crystal & space group & functional & result \\
\hline
C8H12BrN3O3S & No. 4 & r2SCAN+rVV10 & nearest neighbours (H–O) 0.98 Å; nearest neighbours (H–N) 1.02 Å; nearest neighbours (C–H) 1.08 Å; nearest neighbours (C–O) 1.23 Å; nearest neighbours (C–N) 1.31 Å; nearest neighbours (C–S) 1.80 Å \\
RbTcH2Cl8 & P-1 & r2SCAN+rVV10 & magnetic moment 0.17 μB/atom \\